DFT results

PBE+U run on Cd2NiWO6 [No. 148] finished: theoretical k-mesh bandgap (can be wider than the actual bandgap, values under 0.1 eV given as 0) = 2.40 eV
PBE+U run on CsFeMo2O8 [No. 164] finished: theoretical k-mesh bandgap (can be wider than the actual bandgap, values under 0.1 eV given as 0) = 2.51 eV
DFT-PBE run on BaCr4Bi12 [Immm] finished: theoretical k-mesh bandgap (can be wider than the actual bandgap, values under 0.1 eV given as 0) = 0.00 eV
PBE+U run on Eu4Au7Sn9 [No. 115] finished: theoretical k-mesh bandgap (can be wider than the actual bandgap, values under 0.1 eV given as 0) = 0.00 eV